Computed values

Crystal  Case  Method  Remark  Hf-O bond length (min) [Å]  Maximum Hf–O bond length [Å]  Length of the Hf-F bond to the adsorbed species [Å]
amorphous HfO2 with 6.7 OH per nm²  surface Hf atom (bonded to 6 O, and to F of the adsorbate; 3.1 Å below the adsorbate-free surface's top heavy atom) beside intact adsorbed MoF6, coverage 0.84 per nm²  r²SCAN+rVV10  one small patch, and a learned potential made the glass; partly dissociated, with a bond stretched by over 18%; a bond of the surface opens  2.04  2.30  2.09